[PET-OMAD-S (machine-learned potential)] InHg₂AuTe₄ (space group No. 121) (remark: without LO-TO splitting): highest optical phonon frequency at Γ = 157 1/cm
[DFT (PBEsol)] MoW₂Nb₂Ta (space group No. 65): DOS near EF (about ±0.2 eV) = 0.671 states/eV per atom, Voigt–Reuss–Hill shear modulus = 86.80 GPa, aggregate Young's modulus Y (VRH) = 233.2 GPa, Drude plasma energy ħω_p averaged over directions = 7.673 eV, direction-averaged ρλ = 6.991 10⁻¹⁶ Ω m², ν_VRH = 0.343